DFT results

Within r²SCAN, the 15 O atoms (those within 4 Å of the defect) at an O vacancy holding one H (charge -1; as H on metal; the missing O was bonded to 2 In and 1 Zn; nearest metals In at 2.0 Å, In at 2.1 Å, Zn at 2.4 Å, Ga at 2.8 Å and Ga at 2.9 Å) in am-InGaZnO₄ (remark: not checked against measurements; a learned potential made the glass; metals trap two of the electrons, and in HSE06 such forms are almost never as stable as charge +1; without the cell's charged background, about 0.2 eV higher per unit of positive charge) is found to have an average initial-state O 1s core-level binding energy shift relative to the same atoms in the defect-free structure of 0.04 eV.